M-phase (P21/c) HfO₂ (100) film with 6 layers of metal ions and vacuum on both sides, with 1 × (O replaced by NH) on each face per 27 Å² cell by one-shot HSE06 on r²SCAN+rVV10 orbitals and geometries (remark: this method missed its lab check; sensitive to the arrangement of H; the k-mesh can miss a band edge) -> ionisation energy I from bulk Ev (mean of top and bottom faces) 7.09 eV
Zn-Ta co-doped wurtzite GaN with 4.17% Zn and 2.08% Ta on the cation sites, stress-free, one quasi-random Ga45Zn2TaN48 cell, lowest unconstrained path found for polarization reversal in 48 formula units by PBEsol (remark: not checked against measurements) -> switching barrier Eb 109.1 meV per formula unit
SiO₂ film on the Si(001) substrate, O atom (bonded to 2 Si at 1.62 to 1.64 Å with an angle of 118°; 2.7 Å from the defect's centre; 4.8 Å into the amorphous SiO2 from the interface) at an O vacancy (charge 0; 3.1 Å into the amorphous SiO2 from the interface) in a stack by PBEsol ΔSCF on HSE06 geometries (remark: atoms' shifts narrowly missed their lab check; one small model of the interface) -> O 1s chemical shift from the average binding energy in the bulk-like region of the amorphous SiO₂ in the absence of the defect -0.48 eV, initial-state O 1s CLS vs. the mean line of the defect-free a-SiO₂ interior -0.18 eV, final-state contribution to the O 1s core-level shift relative to the mean line inside defect-free amorphous SiO₂ -0.30 eV
aluminum silicate model compound Si(OH)₃-OAl(OH)₂(H₂O) undergoing neutral Si–O hydrolysis in aqueous medium, 3 further explicit waters, in pure water, associative path by ωB97M-V/SMD//B3LYP-D4 (remark: this method missed its lab check; the metal has fewer neighbors than in many solids, so may react far more easily than its film; the metal may hold too few waters; forms with a further bridge, which can be much lower, were left out) -> electronic part (gas phase) of the Gibbs activation barrier at 25 °C 62.2 kJ/mol, continuum solvation contribution to ΔG‡ at 25 °C 23.2 kJ/mol, zero-point component ΔE_ZPE of the Gibbs activation energy at 25 °C -6.4 kJ/mol, thermal enthalpy part of the Gibbs energy barrier at 25 °C -3.9 kJ/mol, −TΔS contribution to ΔG‡ at 25 °C 8.2 kJ/mol
gaseous TiF2(OH), name: difluoro(hydroxo)titanium by binary-encounter-Bethe (BEB) theory on Hartree-Fock orbitals with an ωB97M-V threshold (remark: not checked against measurements; Hartree-Fock's electronic state may differ from DFT's) -> Maxwellian EII rate coefficient at kT_e = 2 eV 6.3e-17 m³/s, Maxwellian EII rate coefficient at kT_e = 3 eV 5.6e-16 m³/s, Maxwellian EII rate coefficient at kT_e = 5 eV 4.6e-15 m³/s, Maxwellian EII rate coefficient at kT_e = 10 eV 3.1e-14 m³/s
clean (0001) facet of Ru, tetrakis(dimethylamido)hafnium adsorbed on a full inhibitor layer of thiophene (bound by thiophene → C4H4S*; 2.5 per nm²), less one molecule per cell,, 1.57 nm² cell, gas at 10 Pa by transition-state theory on r²SCAN+rVV10 (remark: not checked against measurements; with estimated vibrations) -> common logarithm of the fraction of sites occupied by the intact molecule at equilibrium at 250 °C, disregarding reactions -2.6
V_O–F complex near the a-Al₂O₃/bixbyite In₂O₃(001) interface, 0.1 Å into the amorphous Al2O3 from interface 1 by HSE06 (remark: one site in one model) -> total spin magnetization in charge state +1 0.00 μB, shortest bond distance from the F atom, to a neighbouring Al, charge state +1 1.786 angstrom, IAO partial charge on F (charge state +1) -0.49 e
aqueous conversion of [Sn(HO2)(OH)4(H2O)]⁻ (octahedral, singlet, ligand bound by 1 O, protonated at O) to [Sn(HO2)(OH)4]⁻ (trigonal bipyramidal, singlet, ligand bound by 1 O, protonated at O), balanced by liquid water; ligand, in any protonation state: peroxide by PBE0-D3(BJ)/SMD//B3LYP-D4 with no outer waters (remark: not checked against measurements) -> standard Gibbs energy difference (products − reactants) at 25 °C -5.5 kJ/mol
N on O's site in amorphous In-Ga-Zn oxide (In:Ga:Zn = 1:3:2), at an O site originally bonded to Ga at 1.84 Å, Zn at 1.98 Å, Ga at 2.01 Å, Zn at 2.16 Å by HISS (remark: a learned potential made the glass; not checked against measurements, and a related check on crystals missed; a single hole may be bound too weakly; one site in one model) -> donor level (+/0) below Ec 1.08 eV, acceptor level (0/−) below Ec 1.70 eV, donor level (+/0) above Ev 2.75 eV, acceptor level (0/−) above Ev 2.13 eV
hydrolysis of the Si-O bond in Si(OH)₃-OB(OH)₂ (a borosilicate glass cluster model) by water in aqueous solution, 3 further explicit waters, in pure water, associative path by r²SCAN-D4/SMD//B3LYP-D4 (remark: this method missed its lab check; the change with temperature is unreliable) -> common logarithm of the transition-state theory (TST) rate per bond per second in pure water at 80 °C 1.7, common logarithm of the transition-state theory (TST) rate per bond per second in pure water at 160 °C 1.9
mono-H-terminated Si(111), one H per top-layer Si, etch step (*Si)2Si(OH)2 + H2O(g) + H2O(g) → (*Si)Si(OH)3 + *SiH + H2O(g) (H2O breaking the Si-Si back bond, with a second H2O as the proton's relay; once the site has reacted with 1 H2O), 1.15 nm² cell by r²SCAN+rVV10 (remark: other bonds change too) -> zero-point correction to the activation barrier (from an intermediate) 0.03 eV, ZPE(TS) − ZPE(separated reactants) 0.16 eV, ZPE(separated products) − ZPE(separated reactants) 0.01 eV
O in place of one Mo atom 1.5 Å below the Si-terminated Mo3Si(110) surface, O relaxes off the site by RPBE on rescaled rev-vdW-DF2 geometries (remark: the same calculation in rev-vdW-DF2 missed its lab check on pure metals; metastable, as the impurity lies lower away from the site) -> O_Mo defect formation energy with chemical potentials from gas-phase H₂O minus H₂ for O and the elemental solid for Mo 2.18 eV, energy change on moving the impurity to this site from an equivalent site 4.1 Å below the surface -1.02 eV